DFT results

In2Ga2As3Sb (P3m1), +1% biaxial strain in the (0001) plane, other dimensions held | rev-vdW-DF2 | total energy per atom referenced to zero strain 1.951 meV atom⁻¹ | mean biaxial stress (tension positive) 1.141 GPa
KAsF$_6$ (#148), +3% uniaxial deformation along [0001], cell otherwise fixed | DFT-LDA | total energy per atom referenced to zero strain 2.424 meV atom⁻¹ | uniaxial stress (+ tensile, − compressive) 1.896 GPa
perovskite YRuO$_3$, (010) in-plane biaxial strain of +2.4%, no out-of-plane cell relaxation | MACE-MPA-0 (machine-learned potential) | total energy per atom referenced to zero strain 18.28 meV atom⁻¹ | mean biaxial stress (tension positive) 9.829 GPa
SnSi$_2$ (#156), under biaxial strain of +1.2% in the (0001) plane | DFT (PBEsol) | total energy per atom referenced to zero strain 2.992 meV atom⁻¹ | mean biaxial stress (tension positive) 1.677 GPa
SnGeSi6 (P-42m), +2.4% biaxial strain in the (001) plane, other dimensions held | DFT (PBEsol) | total energy per atom referenced to zero strain 13.90 meV atom⁻¹ | mean biaxial stress (tension positive) 4.053 GPa
GeBi2SeTe3 (R3m), +1.2% biaxial strain in the (11-20) plane | DFT-LDA | total energy per atom referenced to zero strain 2.175 meV atom⁻¹ | mean biaxial stress (tension positive) 0.978 GPa
Mg$_2$ZnN$_2$ (#139), [100] axis strained uniaxially by +2% | DFT (PBEsol) | total energy per atom referenced to zero strain 3.323 meV atom⁻¹ | uniaxial stress (+ tensile, − compressive) 4.536 GPa
Pd$_2$Cl$_5$F$_3$ (#8), under biaxial strain of -1.2% in the (001) plane | DFT (r2SCAN) | total energy per atom referenced to zero strain 1.313 meV atom⁻¹ | mean biaxial stress (tension positive) -0.909 GPa
Cd$_6$Te$_5$Se (#8), under biaxial strain of +1.5% in the (010) plane | DFT (r2SCAN) | total energy per atom referenced to zero strain 3.036 meV atom⁻¹ | mean biaxial stress (tension positive) 0.956 GPa
In4AlPAs4 (R3m), -2% uniaxial strain along [11-20] | PET-OMat-S (machine-learned potential) | total energy per atom referenced to zero strain 2.684 meV atom⁻¹ | uniaxial stress (+ tensile, − compressive) -1.563 GPa
Ag$_2$ZnSiSSe$_3$ (#8), (100) in-plane biaxial strain of -2.4%, no out-of-plane cell relaxation | DFT (PBEsol) | total energy per atom referenced to zero strain 12.22 meV atom⁻¹ | mean biaxial stress (tension positive) -3.648 GPa
SnGeSi$_4$ (#119), (001) in-plane biaxial strain of -2.25%, no out-of-plane cell relaxation | MS2 | total energy per atom referenced to zero strain 15.64 meV atom⁻¹ | mean biaxial stress (tension positive) -4.966 GPa